Simulation summary

When In5AlP5As (No. 156) is calculated with DFT-PBEsol, the conduction-band effective mass is 0.05 m₀.

We ran DFT-PBEsol on GaVC2 (Cm) (+4.5% biaxial strain in the (001) plane, other dimensions held) and found that its conduction-band effective mass is 1.45 m₀.

We ran rev-vdW-DF2 on Ba2ZrSnO6 (No. 225) and found that its conduction-band effective mass is 0.45 m₀.

We ran DFT-PBEsol on Zr3Si3N8 (No. 174) (on the lattice of Ge3Si3N8) and found that its conduction-band effective mass is 0.46 m₀.

We ran GLLB-SC on TlAlH4 (No. 140) and found that its conduction-band effective mass is 0.31 m₀.

We ran DFT (LDA) on CsAuF2 (No. 166) (remark: doubtful: the gap is so narrow that the bands may be inverted) and found that its conduction-band effective mass is 0.54 m₀.

When SrH2 (No. 62) (on the lattice of BaH2) is calculated with PBEsol+D3(BJ), the conduction-band effective mass is 0.63 m₀.

When NaNbSe2 (P63/mmc) (-2.4% biaxial strain in the (0001) plane) is calculated with DFT-r2SCAN, the conduction-band effective mass is 0.48 m₀.

We ran DFT (LDA) on Ge3Si3N8 (R3) and found that its conduction-band effective mass is 0.41 m₀.

We ran DFT-PBE on HfTi2SiO8 (No. 25) and found that its conduction-band effective mass is 0.80 m₀.

When KTlBr2 (No. 164) is calculated with DFT-PBEsol, the conduction-band effective mass is 0.37 m₀.

We ran DFT-PBEsol on Sr3As4 (No. 43) and found that its conduction-band effective mass is 0.31 m₀.

When YNbO4 (P-4m2) is calculated with DFT-PBE (remark: doubtful), the conduction-band effective mass is 0.64 m₀.

We ran rev-vdW-DF2 on ordered WSe1.5Te0.5 (No. 156) (+0.5% biaxial strain in the (0001) plane) (remark: doubtful) and found that its conduction-band effective mass is 0.49 m₀.

When ordered Cs0.5Na0.5F (No. 166) (+1.5% biaxial strain in the (0001) plane, other dimensions held) is calculated with DFT-r2SCAN, the conduction-band effective mass is 0.46 m₀.

When Sr3AlAs3 (Cmce) (-4.5% uniaxial strain along [100]) is calculated with DFT-PBE, the conduction-band effective mass is 0.47 m₀.

We ran DFT-PBEsol on Ta2O5 (No. 55) and found that its conduction-band effective mass is 0.69 m₀.

In the lab, unstrained WO3 (P21/c) shows an electron mass of 0.9 m_e (298 K, approximate value). When cubic WO3 (-4.5% uniaxial strain along [001]) is calculated with DFT-PBEsol (remark: doubtful), the conduction-band effective mass is 0.23 m₀.

We ran DFT-PBE on laurite (RuS2) (-3% uniaxial strain along [111]) and found that its conduction-band effective mass is 0.35 m₀.

When ordered K0.5Na0.5HS (No. 6) is calculated with revPBE, the conduction-band effective mass is 0.40 m₀.

We ran DFT-PBE on ordered Ta1.5Nb0.5O5 (No. 25) (+1% biaxial strain in the (100) plane) and found that its conduction-band effective mass is 0.59 m₀.

When Cs2CdSe2O6 (No. 166) is calculated with DFT-PBE, the conduction-band effective mass is 0.60 m₀.

We ran DFT-r2SCAN on LaScSi2O7 (No. 5) (+2.4% biaxial strain in the (010) plane, other dimensions held) and found that its conduction-band effective mass is 2.38 m₀.

We ran PBEsol+D3(BJ) on ordered Ga0.5Al0.5As0.25P0.75 (No. 42) (+2% uniaxial strain along [010], other dimensions held) and found that its conduction-band effective mass is 0.18 m₀.